First-principles data

| formula | symmetry | case | method | remark | result |
|---|---|---|---|---|---|
| O-deficient orthorhombic Pca2_1 Hf$_{0.25}$Zr$_{0.75}$O$_2$ with uncompensated vacancies on 4.69% of the O sites | - | fully relaxed, one Zr$_{24}$Hf$_8$O$_{61}$ SQS, uniform shift-across (SA) switching path through Pbcm, O passing through the cation planes | DFT-LDA | the same calculation in r2SCAN+rVV10 missed its lab check; real films switch at far lower fields | intrinsic E$_c$ from the steepest slope of the path (forward) 12.0 MV/cm; E$_c$,int from the path's maximum slope, backward direction 11.7 MV/cm |
| Zr4Al3 | P6/mmm | Zr on Al's site paired with one Al vacancy | DFT (PBEsol) | the same calculation in r2SCAN missed its lab check on diffusion in compounds; a lower path may exist | c-axis migration barrier 5.74 eV; activation enthalpy for diffusion parallel to c, ΔH$_f$ + ΔH$_m$, at stoichiometry and 300 °C 8.29 eV |
| antiperovskite CdNi$_3$N | - | r2SCAN-optimized geometry | LAK + Boltzmann transport with a constant mean free path | not checked against measurements | transverse ordinary magnetoresistance Δρ/ρ$_0$ (three-axis mean, B × mean free path = 100 T·nm) 1.1 %; transverse ordinary magnetoresistance Δρ/ρ$_0$ (three-axis mean, B × mean free path = 1000 T·nm) 27 %; longitudinal orbital MR (three-axis average, field × mean free path = 100 T nm) 0.40 %; longitudinal orbital MR (three-axis average, field × mean free path = 1000 T nm) 7.0 % |
| bare Si(100), with buckled dimers (p(2×2)) | - | Sn atom (bonded to 4 N) of intact adsorbed Sn(NMe2)4, coverage 0.85 per nm² | HSE06 ΔSCF on r2SCAN+rVV10 geometries | not checked against measurements; at best metastable, as a reacted form is lower; less sure, as electrons probably drifted into a level that the hole pulls down | core-level Sn 3d5/2 binding-energy shift (relative to Sn bonded to 4 N in gaseous Sn(NMe2)4) 0.11 eV |
| Cl interstitial in low-density amorphous InGaZnO$_4$ (5.24 g/cm³) | - | where the charge -1 state is a chloride ion with Cl bound to one Zn at 2.31 Å and another at 2.36 Å, Fermi energy at the conduction band edge, relative to half a Cl$_2$ molecule | DD-PBE0 | a learned potential made the glass; not checked against measurements; one site in one model | defect formation energy, q = -1 -2.15 eV |
| amorphous InGaZnO_x (In/Ga/Zn molar ratio 1/1/2) | - | Zn atom (bonded to 4 O; 2.60 Å from the defect) at an O vacancy holding one H (charge -1; as H on metal; the missing O was bonded to 1 In and 2 Zn; nearest metals Zn at 1.6 Å, Zn at 1.9 Å, In at 2.0 Å, Zn at 3.0 Å and Zn at 3.1 Å) | HSE06 on r2SCAN geometries | such values missed their lab check; a learned potential made the glass; it may ionize in a larger cell; metals trap two of the electrons, and in HSE06 such forms are almost never as stable as charge +1 | C_Q(⁶⁷Zn) 28.1 MHz |
| gas-phase reaction GeH2(CO) → GeH2 + CO | - | - | ωB97M(2)//PBE0-D3(BJ) | not checked against measurements | ΔH$_{diss}$(298 K) of the bond 67.8 kJ mol⁻¹ |
| Rh | No. 225 | 1/6[11$\bar{2}$](111) slip, in-plane biaxial strain of −2% (negative = compressive) | LDA on r2SCAN geometries | not checked against measurements | unstable stacking energy, atoms relaxed only perpendicular to the fault plane 546 mJ/m²; generalized stacking fault energy (GSFE) at the end of the slip path, relaxed only normal to the fault plane 251 mJ/m² |